First-principles data

Within r2SCAN with HSE06 band edges, an O-on-S substitution in bismuth iridium sulfide (BiIrS) (P2$_{1}$3, no. 198) (Δμ at the growth limit of lowest defect ΔH$_{f}$) is found to have a formation energy with Fermi level in mid gap of 1.79 eV.
Within r2SCAN with HSE06 band edges, an In antisite on the Ga site in ordered In$_{1.75}$Ga$_{0.25}$O$_{3}$ (C2/c, no. 15) (Δμ at the growth limit of lowest defect ΔH$_{f}$) (remark: Its formation energy is below zero at every Fermi level, so either the crystal takes up this defect in bulk, or a competing phase that would limit it isn't listed) is found to have a formation energy with Fermi level at valence band top (charge 0) of -0.24 eV.
In vacancy in BiInS3 (Pnma) was studied in r2SCAN+rVV10 with HSE06 band edges (remark: further charges may be stable), where its zero phonon line (electron capture at charge -2) equals 1.27 eV, its relaxation energy (electron capture at charge -2) equals 0.36 eV, its mean phonon energy (electron capture at charge -2) equals 27 meV, its lower bound on the Huang Rhys factor (electron capture at charge -2) equals 13.4, its classical barrier to nonradiative capture (electron capture at charge -2) equals 0.58 eV and its emission peak if radiative (electron capture at charge -2) equals 0.91 eV.
Rb$_{6}$Si$_{10}$O$_{23}$ (Amm2, no. 38) was studied in r2SCAN meta-GGA, where its energy of formation equals -2.83 eV per atom.
Within HSE06 hybrid DFT, sodium stannate(0 0 1) (C2/c, no. 15) (outermost layer half a plane of Na, subsurface 3 O, from the bulk band edges) is found to have an electron affinity of -0.83 eV.
NaVO$_{2}$(IO$_{3}$)$_{2}$·H$_{2}$O (P2$_{1}$, no. 4) was studied in r2SCAN+rVV10, where its exfoliation energy equals 54.0 meV/Å², its exfoliation energy equals 81 meV/atom and its exfoliation energy without relaxing the layer equals 70.2 meV/Å².
An Y antisite on the Sc site in orthorhombic perovskite yttrium scandate (Δμ at the growth limit of lowest defect ΔH$_{f}$) was studied in r2SCAN with HSE06 band edges (remark: further charges may be stable), where its formation energy with Fermi level in mid gap equals 0.78 eV.
Within HSE06 hybrid DFT, the (1 0 0) surface of calcium silver fluoride (CaAgF$_{3}$) (Pnma, no. 62) (outermost layer 2 F, subsurface AgF, from the bulk band edges) is found to have an ionization potential of 7.32 eV.